When MgSO3·5H2O in P1 is calculated with r2SCAN+rVV10, the bulk elastic modulus is 33 GPa. We ran r²SCAN on Ga2BeSiN4 in Pna21 and found that its ΔE_f is -1.00 eV per atom. We ran r²SCAN on Cu2MnCr2WSr3 in P-3m1 and found that its ρ is 5.21 g/cm3, its ΔE vs. competing phases is 122 meV/atom, its atomization energy per atom is 3.41 eV per atom and its electronic density of states at the Fermi level N(E_F) is 0.48 per eV per atom. We ran r²SCAN on SrZr3CS5 in P21/c and found that its average volume per atom is 20.6 Å³ per atom. We ran r²SCAN on the (10-14) O3-type CrNaS2 surface and found that its IP is 4.95 eV. When monoclinic As2Se3 in P21/c is calculated with r2SCAN+D4, the ρ is 4.83 g/cm3 and the ΔE vs. competing phases is -32 meV/atom. Experiment gives it a density of 4.85 g/cm³ (monoclinic, single crystal, 293 K). When OsRe4C in Pmm2 is calculated with r²SCAN, the shear elastic modulus is 240 GPa and the tensile modulus is 603 GPa. We ran r²SCAN on ZnSr2GeS5 in Pbca and found that its ΔE_f is -1.47 eV per atom. We ran r2SCAN+rVV10 on Bi3W in P4/nmm and found that its ρ is 11.61 g/cm3, its ΔE vs. competing phases is 73 meV/atom, its atomization energy per atom is 3.94 eV per atom and its electronic density of states at the Fermi level N(E_F) is 0.47 per eV per atom. We ran r2SCAN+rVV10 on ZnAgBSe3 in Pna21 and found that its average volume per atom is 20.1 Å³ per atom. We ran HSE on Be3(BO3)(CO3)(OH) in P21 and found that its calculated band gap is 7.43 eV. When SbBSeS3 in Cmcm is calculated with r2SCAN+rVV10, the net magnetic moment μ is 0.00 Bohr magnetons per atom. When Ni5MgAs4 in I41md is calculated with r2SCAN+rVV10, the ΔE_f is -0.30 eV per atom. We ran r²SCAN on Nb3Hf2S2 in I4/mmm and found that its bulk elastic modulus is 95 GPa. We ran r²SCAN on Fe2Sc in Fd-3m and found that its bulk elastic modulus is 113 GPa. We ran r²SCAN on ZnV2Si3 in C2 and found that its ΔE_f is -0.34 eV per atom. When the (10-10) AuPd2Ni2 surface in P-3m1 is calculated with r²SCAN, the WF is 4.92 eV. We ran r2SCAN+D4 on Hf2SBr2 in P63/mmc and found that its net magnetic moment μ is 0.00 Bohr magnetons per atom. We ran r²SCAN on AlGe3N5 in Cc and found that its calculated minimum vertical gap between the valence and conduction bands is 2.29 eV. We ran r2SCAN0 on BeF2 in Ia-3d and found that its ΔE_f is -3.51 eV per atom. As measured, BeF2 (phase not stated) has a formation enthalpy of -1027 kJ/mol (298 K). We ran r²SCAN on NiBaTe3 in Pm-3m (remark: the magnetic order is undecided) and found that its net magnetic moment μ is 0.00 Bohr magnetons per atom. We ran r2SCAN+rVV10 on Sn2InCuSiN4 in P1 and found that its average volume per atom is 19.3 Å³ per atom. When CuPtSe2 in P21/m is calculated with PET-MAD, harmonic, on a structure that the potential relaxed and DFT didn't, the wavenumber of the lowest-lying q = 0 optical phonon computed with an ML potential (negative for an unstable mode) is 6 cm⁻¹, the highest zone-centre mode wavenumber from an ML force field neglecting LO/TO splitting is 255 cm⁻¹, the phonon ω_min over cell-doubling q (ML potential, < 0 if imaginary) is 3 cm⁻¹, the wavenumber of the largest imaginary mode from a machine-learned force field (written as negative, 0 if absent) is 0 cm⁻¹, the highest phonon frequency from a machine-learned interatomic potential is 273 cm⁻¹ and the MLIP-predicted mean phonon wavenumber is 156 cm⁻¹. We ran r2SCAN+rVV10 on the (10-14) surface of Cs2SrCdI6 in R3 and found that its γ_surf is 0.16 J/m^2.